{"formula": "amorphous InGaZnO4 of low density (4.75 g/cm³)", "case": "Zn atom (bonded to 3 O; 3.40 Å from the defect) at interstitial H (charge -1; as a hydroxyl; nearest metals Zn at 2.4 Å, In at 2.7 Å, Ga at 3.0 Å, Zn at 3.4 Å and Zn at 4.0 Å)", "xc": "r²SCAN", "remark": "such values missed their lab check; a learned potential made the glass; metals trap two of the electrons, and in HSE06 such forms are almost never as stable as charge +1; includes a lasting rearrangement of the glass", "⁶⁷Zn NMR quadrupolar coupling parameter C_Q [MHz]": 46.1, "η_Q": 0.40}
{"formula": "a-In–Ga–Zn–O with cation ratio In:Ga:Zn = 5:1:6", "case": "Zn atom (bonded to 5 O; 2.98 Å from the defect) at interstitial H (charge -1; as H on metal; nearest metals In at 1.9 Å, Zn at 1.9 Å, Zn at 3.0 Å, In at 3.1 Å and In at 3.3 Å)", "xc": "HSE06 on r²SCAN geometries", "remark": "such values missed their lab check; a learned potential made the glass; usually not the lowest form at this charge; the sign means little, as η is near 1", "⁶⁷Zn NMR quadrupolar coupling parameter C_Q [MHz]": -19.7}